Calculated properties

DFT (r2SCAN) predicts that rhombohedral CuAlSiO4 in R3, No. 146 (element: O, hole: whole) has a first peak position above the first inflection point of 4.0 eV.

DFT (r2SCAN) predicts that tetragonal (NH4)2SiF6 (ammonium hexafluorosilicate) in I4/m, No. 87 has a first peak position above the first inflection point of 0.5 eV.

DFT (r2SCAN) predicts that tetragonal NH4MgF3 in P-4m2, No. 115 has a first peak position above the first inflection point of 0.5 eV.